DFT results

According to DFT-r2SCAN, PbSn2HgTe4 (P2/m) has an avg. distance from Sn to its 6 NNs of 3.154 Å.
At the DFT-HSE06 level, Ti3SnO8 (C222) shows an avg. distance from Sn to its 6 NNs of 2.034 Å.
At the DFT-PBEsol level, ordered SnS0.75Se0.25 (C2/m) shows an avg. distance from Sn to its 6 NNs of 2.896 Å.